Computed values

Zr2Be4H3 (space group P-6m2) / PBE / bulk modulus B 134 GPa
Mo2MnCo2Ga (space group R-3m) / r2SCAN / site magnetic moment (max.) 2.72 μB / magnetization 0.72 T / absolute value of the spin polarization at EF 42 % / magnetic energy difference ΔE = E_other − EFM (lowest-energy other order) -18 meV per magnetic atom
Ag2PdI6 (space group P-31m) / HSE06 / theoretical minimum direct band gap 0.75 eV
Sr4CdO5 (space group I4/m) / r2SCANh / heat of formation -2.6 eV/atom
Th7Ag3 (space group P63mc), no spin / r2SCAN / theoretical energy gap 0.0 eV
SrAcS2F (space group P4/nmm) / r2SCAN+rVV10 / theoretical energy gap 2.4 eV
Cs2HgNiCl6 (space group Fm-3m) / r2SCAN+rVV10 / net spin moment 0.0 μB per atom
FeHfTa4O13 (space group Cm) / PBE / average volume per atom 14 Å³/atom
Cs2CrSe2 (space group Ibam) / r2SCAN / ρ 4.31 g/cc / cohesive energy (E_coh) 3.09 eV/atom
NaSi2BO6 (space group C2) / HSE06 / theoretical minimum direct band gap 7.57 eV
Ba3Fe2O6 (space group P-1) / r2SCAN+U / heat of formation -2.4 eV/atom
MgMnSe2 (space group Pnnm) / r2SCAN / site magnetic moment (max.) 4.39 μB / magnetization 0.00 T / magnetic energy difference ΔE = E_other − EFM (lowest-energy other order) -74.1 meV per magnetic atom
Th2N2Se (space group P-3m1) / G₀W₀@r2SCAN / lowest direct QP gap from one-shot GW starting from r2SCAN 2.56 eV / lowest direct bandgap relative to the fundamental bandgap (one-shot GW from r2SCAN) 0.02 eV
Ba3Hf2GeO9 (space group P6_3/mmc) / r2SCANh / theoretical minimum direct band gap 5.13 eV / bandgap calculated with spin–orbit coupling (SOC) 5.05 eV / ρ 7.86 g/cc / energy relative to competing phases 14 meV per atom
Pt2Te3 (space group P-3m1) / optB86b-vdW / net spin moment 0.0 μB per atom
ScNbNiC3 (space group P4/nmm) / r2SCAN / net spin moment 0.0 μB per atom
BaI2 (space group P42/mnm) / PBE / ρ 3.76 g/cc / energy relative to competing phases 34 meV per atom / cohesive energy (E_coh) 3.30 eV/atom [lab value: BaI2 (Pnma): density = 5.1 g/cm³ (298 K), cohesive energy = 3.55 eV per atom (heats of formation)]
Zn3SiAs2Te2 (space group P-4m2) / r2SCAN+rVV10 / shear modulus 33 GPa / elastic modulus (E) 85 GPa
Na3AuPb4 (space group Pmmn) / r2SCAN+rVV10 / net spin moment 0.0 μB per atom
Na4AgHg2Cd (space group P-4m2) / r2SCAN / net spin moment 0.0 μB per atom
Tl6Au5Te6 (space group P2/m) / the learned potential PET-MAD, at its own relaxed structure and not DFT's / V0 (MLIP-relaxed structure) 31.98 Å³/atom / MLIP formation energy (MLIP-relaxed structures) -0.269 eV/atom / MLIP energy above competing phases (MLIP-relaxed structures) 4 meV per atom
RbBeAuS2 (space group Cccm) / HSEsol / average volume per atom 22 Å³/atom
pentaniobium trisilicide (Nb5Si3) (space group I4/mcm) / LDA / ρ 7.33 g/cc / DOS at EF 0.39 per eV per atom [lab value: density = 7.09 g/cm³ (α, tetragonal, from X-rays)]
copper sulfate (CuSO4) (space group C2/c) / r2SCAN / ρ 3.45 g/cc / energy relative to competing phases 6 meV per atom / cohesive energy (E_coh) 4.25 eV/atom [lab value: CuSO4 (Pnma): cohesive energy = 2385.2 kJ/mol (298.15 K, atomisation enthalpy at 298 K); CuSO4 (chalcocyanite, Pnma): density = 3.902 g/cm³ (synthetic, from X-ray cell)]